Computed values

Calculations on Zr2Ti3N5 [#71] with GGA-PBEsol yield a density of states within about 0.2 eV of the Fermi energy of 0.411 states/eV per atom, an isotropic shear modulus μ (Hill approximation) of 174.2 GPa, an E_Hill of 432.5 GPa, a ν_VRH of 0.242, a polycrystalline longitudinal elastic wave velocity v_l of 8.986 km s⁻¹ and a shear sound speed (polycrystalline) of 5.244 km s⁻¹.

With GGA-PBEsol, we obtain for a film, in (10-10) orientation, of BaSr (≈11 Å thick, Ba → Ca substitution at the outermost Ba sites) a density of states within about 0.2 eV of the Fermi energy of 1.531 states/eV per atom.

Calculations on the (101) surface plane of PtNi5 [#123] (12.5 Å thick) with HSE (remark: doubtful: the cells may be in different spin or electronic states, so their differences needn't come from the stated change) yield a density of states within about 0.2 eV of the Fermi energy of 0.277 states/eV per atom, a near-E_F spin polarization of -17.22 % and a maximum site-projected spin moment of 1.203 μB.

Calculations on RhPt3In [#63] with GGA-PBEsol yield a density of states within about 0.2 eV of the Fermi energy of 0.992 states/eV per atom, an isotropic shear modulus μ (Hill approximation) of 75.21 GPa, an E_Hill of 204.0 GPa, a ν_VRH of 0.356, a polycrystalline longitudinal elastic wave velocity v_l of 4.420 km s⁻¹ and a shear sound speed (polycrystalline) of 2.088 km s⁻¹.

Calculations on ReOF2 [#12] with rVV10 yield a density of states within about 0.2 eV of the Fermi energy of 0.253 states/eV per atom.

With r²SCAN, we obtain for the (110) surface plane of Y5Bi4S [#87] (20.4 Å thick) a density of states within about 0.2 eV of the Fermi energy of 0.285 states/eV per atom.

Calculations on the (111) surface of RuIr3 [Pm-3m] (11.0 Å film) with GGA-PBEsol yield a density of states within about 0.2 eV of the Fermi energy of 1.279 states/eV per atom.

With MGGAC, we obtain for the (100) surface plane of Sc3SnO [#127] (6.2 Å thick) a density of states within about 0.2 eV of the Fermi energy of 0.782 states/eV per atom.

Calculations on the (110) surface plane of HfTi3C2N2 [#99] (10.9 Å thick) with r2SCAN+SOC yield a density of states within about 0.2 eV of the Fermi energy of 0.268 states/eV per atom.

Calculations on the (11-20) surface plane of Mo2Ru3Ni [#156] (6.8 Å thick) with HSE yield a density of states within about 0.2 eV of the Fermi energy of 0.763 states/eV per atom.

Calculations on the (10-10) surface plane of Sc2Hf3N4 [#164] (11.0 Å thick) with SG4 yield a density of states within about 0.2 eV of the Fermi energy of 0.501 states/eV per atom.

Calculations on the (11-20) surface plane of BaSrPdAl [#160] (8.8 Å thick) with r2SCAN+D3(BJ) yield a density of states within about 0.2 eV of the Fermi energy of 0.907 states/eV per atom.

Calculations on the (110) surface of Zr8N2O3 [C2/m] (5.5 Å film) with GGA-PBEsol yield a density of states within about 0.2 eV of the Fermi energy of 0.885 states/eV per atom.

Calculations on the (10-10) surface plane of PdAu3 [#194] (9.8 Å thick) with r²SCAN yield a density of states within about 0.2 eV of the Fermi energy of 0.300 states/eV per atom.

Calculations on the (110) surface of PdAuSn [I4mm] (15.0 Å film) with r²SCAN yield a density of states within about 0.2 eV of the Fermi energy of 0.313 states/eV per atom.

With GGA-PBEsol, we obtain for the (110) surface plane of MgY2Ag [#123] (10.4 Å thick) a density of states within about 0.2 eV of the Fermi energy of 1.093 states/eV per atom.

Calculations on the (001) surface plane of Ta4Nb [#87] (9.8 Å thick) with GGA-PBEsol yield a density of states within about 0.2 eV of the Fermi energy of 0.810 states/eV per atom.

With HSE, we obtain for a film, in (100) orientation, of IrCuZnGa (≈10 Å thick, Cu → Li substitution at the outermost Cu sites) (remark: doubtful) a density of states within about 0.2 eV of the Fermi energy of 0.257 states/eV per atom.

With HSE, we obtain for the (11-20) surface plane of Hf2AsP [#194] (7.4 Å thick) a density of states within about 0.2 eV of the Fermi energy of 0.318 states/eV per atom.

With HISS, we obtain for the (110) surface plane of MnCo4Al5 [#123] (4.0 Å thick) a density of states within about 0.2 eV of the Fermi energy of 0.172 states/eV per atom, a near-E_F spin polarization of 24.57 % and a maximum site-projected spin moment of 4.080 μB.

Calculations on the (101) surface plane of Ti3Nb2Ru5 [#123] (12.0 Å thick) with r²SCAN yield a density of states within about 0.2 eV of the Fermi energy of 0.392 states/eV per atom.

With DFT-LDA, we obtain for the (100) surface plane of Y3CBi [#127] (6.9 Å thick) a density of states within about 0.2 eV of the Fermi energy of 0.884 states/eV per atom.

Calculations on the (11-20) surface of La4N2O [R-3m] (5.4 Å film) with vdW-DF-cx yield a density of states within about 0.2 eV of the Fermi energy of 0.751 states/eV per atom.

With r2SCAN+rVV10, we obtain for the (11-20) surface plane of ScAuSi [#187] (6.3 Å thick) a density of states within about 0.2 eV of the Fermi energy of 0.456 states/eV per atom.

Calculations on the (110) surface plane of NiAu3 [#123] (6.1 Å thick) with HSE (remark: doubtful) yield a density of states within about 0.2 eV of the Fermi energy of 0.346 states/eV per atom.

With DFT-LDA, we obtain for the (010) surface plane of Zr2ZnSi [#38] (3.8 Å thick) a density of states within about 0.2 eV of the Fermi energy of 1.034 states/eV per atom.

Calculations on the (100) surface of GdCo2B2 [I4/mmm] (8.8 Å film) with GGA-PBEsol yield a density of states within about 0.2 eV of the Fermi energy of 0.558 states/eV per atom, a near-E_F spin polarization of 7.44 % and a maximum site-projected spin moment of 6.985 μB.

With HSE12s, we obtain for NiAs-type NbS [#194] a density of states within about 0.2 eV of the Fermi energy of 0.536 states/eV per atom and a mean Fermi velocity ⟨v_F⟩ of 6.973 10⁵ m/s.

With HSE, we obtain for Cu5Ge [C2/m] a density of states within about 0.2 eV of the Fermi energy of 0.223 states/eV per atom.

With HSE, we obtain for a film, in (110) orientation, of Co2ZnSi (about 11 Å thick, orientation given in the ordered crystal's axes, with nickel in place of the outermost cobalt) a density of states within about 0.2 eV of the Fermi energy of 0.292 states/eV per atom and a near-E_F spin polarization of 9.45 %.

With HSE, we obtain for the (11-20) surface plane of Au3In3BiSb2 [#156] (4.6 Å thick) (remark: doubtful) a density of states within about 0.2 eV of the Fermi energy of 0.428 states/eV per atom.

With MGGAC, we obtain for a film, in (11-20) orientation, of LaScSe2 (ca. 12 Å thick, in the ordered crystal's own setting) a density of states within about 0.2 eV of the Fermi energy of 0.484 states/eV per atom.